First-principles data

At the r²SCAN level, an O atom (bonded to 2 In, 1 Ga and 1 Zn; 3.15 Å from the defect) at an O vacancy (charge +2; the missing O was bonded to 1 In and 2 Ga; nearest metals Ga at 1.9 Å, Ga at 2.2 Å, In at 2.3 Å, Zn at 2.8 Å and Zn at 2.9 Å) in amorphous InGaZnO4 (remark: not checked against measurements; a learned potential made the glass; without the cell's charged background, about 0.2 eV higher per unit of positive charge; with the core hole its sign may differ) shows an initial-state O 1s binding-energy shift (relative to its element's mean in the defect-free film) of 0.12 eV and an initial-state O 1s binding-energy shift (relative to the same atom without the defect) of 0.16 eV.